Simulation summary

Calculations on Cu$_2$SO$_3$ in No. 14 with r²SCAN yield a mean Cu-site bond distance (CN = 4) of 2.159 Å. With r²SCAN+D3(BJ), we obtain for C$_2$CuN$_2$Se$_2$ in No. 12 a mean Cu-site bond distance (CN = 4) of 2.453 Å. With GGA-PBEsol, we obtain for Cu2CdPbS3Te in Cm a mean Cu-site bond distance (CN = 4) of 2.349 Å. With GGA-PBEsol, we obtain for Cu2Ni2TeO6 in C2/m a mean Cu-site bond distance (CN = 4) of 2.058 Å. With r²SCAN, we obtain for LaInCuTeSe$_2$ in No. 6 a mean Cu-site bond distance (CN = 4) of 2.565 Å. Calculations on Cu$_2$AgAsSeS$_3$ in No. 8 with GGA-PBEsol yield a mean Cu-site bond distance (CN = 4) of 2.298 Å.